compound	symmetry	system	theory	remark	result
Zn2SiGeP4	I-4	-	PBEsol	-	electron effective mass m* 0.48 mₑ
Co2FePt	-	thin film exposing the (100) face, roughly 7 Å in thickness, outermost Fe sites occupied by Mn	HISS	-	density of electronic states g(E) within roughly 0.2 eV on either side of the Fermi level 0.292 states/eV per atom; spin polarization near the Fermi level -19.52 %; largest on-site spin moment 4.427 Bohr magnetons
CN3Nb2Ti2	P4mm, No. 99	-	PET-OMat-S (machine-learned potential)	-	bulk modulus K 275 GPa
MgS8V4	F-43m, No. 216	(001) surface plane, slab thickness = 4.9 Å	PBEsol	-	nearest-neighbor distance averaged over all atoms 2.273 Å; film thickness t from the outermost nuclear positions 3.002 Å; shortest interatomic distance 2.220 Å
BaCaIr2N2	P-4m2, No. 115	Sr_{Ca} defect, 1 out of 4	PBEsol	-	ΔE_sub 0.3 eV
Mo3Te8Ti	Pmm2, No. 25	neutral Ti_{Mo} defect (site 2 of 3), simulation box of 24 atoms	r2SCAN+rVV10	-	density of electronic states g(E) within roughly 0.4 eV on either side of the Fermi level 0.656 states/eV per atom
RbLi2F3	I4/mmm	neutral Li vacancy, 30-atom cell	r2SCAN	-	average nearest-neighbor outward relaxation at the defect site 0.191 Å; maximum host-atom displacement 0.320 Å
InNb8	I4/mmm, No. 139	-	PBEsol	without LO-TO splitting	top zone-centre optical mode 231 cm-1
GaIn2Se2Te	Cm, No. 8	two-dimensional structure, 1L nanosheet	HSE06+D3	-	calculated Eg 2.2 eV
Ga4Pt6Sr	P-6m2, No. 187	-	r2SCAN	-	density of electronic states g(E) within roughly 0.4 eV on either side of the Fermi level 0.347 states/eV per atom
ZrZn2Sb	I-4m2	(100) surface, 4.0 Å film	r2SCAN	-	density of electronic states g(E) within roughly 0.2 eV on either side of the Fermi level 0.547 states/eV per atom
AlGa3La2Pt4	P-4m2, No. 115	Ba_{La} defect, 1 out of 8	PBEsol	-	density of electronic states g(E) within roughly 0.4 eV on either side of the Fermi level 0.666 states/eV per atom
SSc5Se4	Immm, No. 71	(010) surface plane, slab thickness = 10.7 Å	PBEsol	-	surface energy γ 0.5 J/m²
GaSi2Ti5	I4/mcm, No. 140	neutral V_{Ti} defect (11-fold site), simulation box of 32 atoms	LDA	-	density of electronic states g(E) within roughly 0.4 eV on either side of the Fermi level 1.127 states/eV per atom
Rb2Ba3Cu2Sb2S10	P-1	As substituting for S (next to 1 Sb), 1 in 20	vdW-DF2	-	net magnetic moment of the simulation cell (spin only) 0.998 Bohr magnetons; largest on-site spin moment 0.274 Bohr magnetons
Ag2Al6As3PTe4	Fmm2, No. 42	-	HISS	-	calculated Eg 1.7 eV
Mg2SSe4Zn3	R3m, No. 160	neutral V_{S} defect, supercell size: 40 atoms, reference: pure elements	HSE06	doubtful: it includes the strain energy of another functional's geometry	E_form 3.7 eV
PdRh2Si2	P4/mbm, No. 127	-	SevenNet-0 (machine-learned potential)	without LO-TO splitting	top zone-centre optical mode 360 cm-1
Nb2Pd	I4/mcm, No. 140	(100) surface plane, slab thickness = 9.5 Å	BEEF-vdW	-	work function 4.3 eV
BaBi2Zn2	I4/mmm, No. 139	-	r2SCAN	-	a 5.079 Å; unit cell dimension c 11.01 Å
3R-CuLaO2	-	Te_{Cu} defect, x_Te = 12.5%	r2SCAN	-	a 3.859 Å; unit cell dimension c 17.12 Å; mean dopant-site bond length (CN = 2) 2.146 Å; lattice volume change on a per-atom basis 1.744 %
stannite CdCu2SnTe4	-	Cr_{Cu} defect, 1 out of 8	PBEsol+DMFT	-	largest screened d-shell local moment in the paramagnetic phase 4.625 Bohr magnetons; largest unscreened (instantaneous) d-shell local moment 4.667 Bohr magnetons
B2Ir3	Fdd2, No. 43	neutral V_{Ir} defect (site 2 of 2), simulation box of 30 atoms	r2SCAN	-	average nearest-neighbor outward relaxation at the defect site -0.064 Å; maximum host-atom displacement 0.141 Å
Al2SrTe4	P4/nbm, No. 125	-	MS-B86bl	-	calculated largest Eg near the Fermi energy 1.855 eV; calculated energy separation between the highest filled and lowest empty states 1.855 eV